Calculated properties

Crystal; Symmetry; Case; Theory; Remark; Result
tetragonal MgAg2SnS4; I-42m, tetragonal; -; r2SCAN; -; "lowest optical-branch frequency at the BZ center (negative for an imaginary mode) 47.14 cm^-1; lattice thermal conductivity at room temperature, averaged over x, y and z 1.085 W m⁻¹ K⁻¹; c-axis κ_lat at room temperature 0.806 W m⁻¹ K⁻¹"
NiAs-type IrSn; P63/mmc, hexagonal; (11-20) plane strained biaxially by +0.5%; HSE06; -; "D(E) averaged from about 0.2 eV below to about 0.2 eV above EF 0.288 states/eV per atom; average Fermi velocity 10.56 10⁵ m/s; total energy per atom referenced to zero strain 0.630 meV atom⁻¹; half-trace of the in-plane stress tensor (compression negative) 1.097 GPa"
wurtzite-derived Mg2SbN3; -; -2.4% uniaxial deformation along [001]; AM05; -; calculated lowest direct band-gap energy E_dir 1.589 eV
cubic Ti3AlC; Pm-3m, cubic; +2.25% uniaxial deformation along [110]; r2SCAN; -; "volumetric mass density 4.143 g/cm3; mean NN distance 2.255 angstrom; shortest C–X distance (X in the first shell) 2.077 angstrom; maximum distance from C to its first-shell neighbors 2.099 angstrom; mean transverse strain ε_trans -0.536 %"
trigonal Ta3RuN4; P-3m1, trigonal; -; PBEsol; -; "D(E) averaged from about 0.2 eV below to about 0.2 eV above EF 0.519 states/eV per atom; G_VRH 184.6 GPa; modulus of elasticity (Hill average) 470.4 GPa; elastic stiffness constant C11 545.0 GPa; elastic stiffness constant C12 247.4 GPa; elastic stiffness constant C13 196.5 GPa"
ZnTa2O6; P42/mnm; -; TASK; doubtful; electron band mass 2.52 m_0
WRu; P4/nmm; -; HSE06; -; D(E) averaged from about 0.2 eV below to about 0.2 eV above EF 0.711 states/eV per atom
Ti6PtAg; Pm-3; -; r2SCAN; -; intrinsic resistivity at 300 K 63 μΩ cm
tetragonal AuSn2In; I4/mmm, tetragonal; -; r²SCAN+D3(BJ)-ATM; -; formation energy from the elements 0.1 eV/atom
rhombohedral Mg2Cd5STe6; R3m, rhombohedral; (0001) plane strained biaxially by -1.2%; HSE06; -; out-of-plane strain normal to (0001) 0.950 %
monoclinic KBO2; C2/m, monoclinic; -; HSE06; -; calculated bandgap 6.9 eV
trigonal LaMnSbO6; P312, trigonal; under biaxial strain of -3% in the (10-10) plane, other dimensions fixed; mTASK; -; magnetic moment 0.3 μB per atom